| Compound | System | Theory | Remark | log10 of the first-order rate constant in s⁻¹ for barrier crossing from the adsorbed state at 300 °C | log10 of the first-order rate constant in s⁻¹ for barrier crossing from the adsorbed state at 400 °C |
|---|---|---|---|---|---|
| α-cristobalite SiO2(101) with 4.9 single silanols per nm² | reaction O-ZrCl(OH)2* + H2O → O-Zr(OH)3* + HCl (co-reactant's ligand exchange; following O-H* + ZrCl4 → O-ZrCl3* + HCl and then O-ZrCl3* + H2O → O-ZrCl2(OH)* + HCl and then O-ZrCl2(OH)* + H2O → O-ZrCl(OH)2* + HCl; the grafted Zr is bonded to one O and one OH of the surface), 1.63 nm² cell | transition-state theory on RPBE//r2SCAN+rVV10 | r2SCAN+rVV10 missed its lab check on barriers; the products lie above the transition state; the saddle may be that of another motion | 8.8 | 9.4 |